orthorhombic Zr3Nb5Pd2 (space group Amm2) | WC (remark: doubtful: it includes the strain energy of another functional's geometry) | energy of mixing from Nb4Pd and Zr4Pd in the Fmmm structure 74.22 meV/atom
Zr5Nb3Pd2 (space group Amm2) | PET-MAD-S 1.6 (machine-learned potential) (remark: doubtful: the cell and its end members may not have kept one structure) | energy of mixing from Nb4Pd and Zr4Pd in the Fmmm structure 99.37 meV/atom